Calculations on ordered RuGe0.5Si0.5 (P4/mmm) (+2% biaxial strain in the (110) plane) with r²SCAN yield a cell volume per atom of 13.3 Å³/atom.
With revTPSS, we obtain for rock-salt HfC (Fm-3m) (at 3 GPa) a calculated bandgap of 0.00 eV.
Calculations on MgY2Te4 (P-6m2) with GGA-PBE yield a hole effective mass (harmonic mean over directions) of 0.722 m_0.
Calculations on Sc2GaN3 (P4/mmm) (on the lattice of Sc2AlN3) with GGA-PBEsol yield a shear modulus (VRH average) of 162.3 GPa, a Hill Young's modulus E_H of 397.4 GPa, a c11 of 464.2 GPa, a c12 of 104.2 GPa, a c13 of 144.7 GPa and a c33 of 445.4 GPa.
With HSE, we obtain for chalcopyrite CuInSe2 (I-42d) a calculated bandgap of 0.74 eV. When CuInSe2 (I-42d) is measured, the band gap is 1.04 eV (chalcopyrite).
Calculations on AlBP2 (Pm) (+1% uniaxial strain along [001]) with GGA-PBE yield a cell volume per atom of 16.3 Å³/atom.
Calculations on Hf2V2Si3Ge (Pm) (+2.4% biaxial strain in the (001) plane) with r²SCAN yield a cell volume per atom of 15.7 Å³/atom.
With RPBE, we obtain for magnetite (Fe3O4) a density of states N(E) averaged over approximately E_F ± 0.4 eV of 0.472 states/eV per atom and a max. atomic spin moment m_s of 3.569 Bohr magnetons. As measured, Fe3O4 (Fd-3m) has an ordered moment of 3.82 μB (single crystal, for Fe, 298 K, A (tetrahedral) site, 1.2% Ti, room temperature uncertain).
Calculations on LaYLu2O6 (Pm) (+2% uniaxial strain along [100], other dimensions held) with PET-OMAD-S (machine-learned potential) yield an E_strain of 3.304 meV atom⁻¹ and a uniaxial tensile stress (negative in compression) of 3.830 GPa.
With rVV10, we obtain for SiSI2 (C2/m) a d_min(S–first shell) of 2.073 angstrom and a largest S–ligand distance in the first coordination shell of 2.073 angstrom.
With GGA-PBE, we obtain for Cd6Te5Se (P31m) (+2.4% biaxial strain in the (0001) plane) a calculated direct band gap of 0.443 eV.
Calculations on Mg3PSb (P3m1) (at 4 GPa) with GW (G₀W₀@LDA) yield a calculated bandgap of 1.10 eV.